Computed values

Task: estimate the r2SCAN+U result for PbNi₃O₄(001) [P4/nmm].
Answer: surface energy σ 0.11 J/m^2

Task: estimate the DFT (r2SCAN) result for ScNi₄Si(112) [Cccm] (no spin).
Answer: surface energy σ 2.21 J/m^2

Q: What does DFT (r2SCAN) give for Sr₇Nb₂O₁₂(010) [P2/c]?
A: The surface energy σ is 0.85 J/m^2.

Task: estimate the DFT (r2SCAN) result for the (001) surface of Hf5Pd25Te8 [I4/m].
Answer: surface energy σ 0.06 J/m^2

Q: What does DFT (r2SCAN) give for Ti₄Os₅Ge(001) [P2₁/m]?
A: The surface energy σ is 2.94 J/m^2.

Q: What does r2SCAN+rVV10 give for CsRbPdGe₂(001) [P-1]?
A: The surface energy σ is 0.35 J/m^2.

Task: estimate the DFT (r2SCAN) result for Y₉Co₈Ga₇(102) [Pm].
Answer: surface energy σ 1.09 J/m^2

Task: estimate the r2SCAN+rVV10 result for Sr₄Mg₂WTeO₁₂(111) [P-1].
Answer: surface energy σ 1.55 J/m^2

Task: estimate the DFT (r2SCAN) result for Sr₂IrSbO₆(101) [P2₁/c] (remark: may be polar).
Answer: surface energy σ 1.25 J/m^2

Task: estimate the r2SCAN+rVV10 result for RhHg₂(111) [P4/mmm].
Answer: surface energy σ 1.18 J/m^2

Task: estimate the r2SCAN+rVV10 result for PbMo₂O₅(SeO₃)₂(100) [P-1].
Answer: surface energy σ 0.18 J/m^2

Q: What does DFT (r2SCAN) give for the (010) surface of K6Sn2SiS9 [Pnma]?
A: The surface energy σ is 0.32 J/m^2.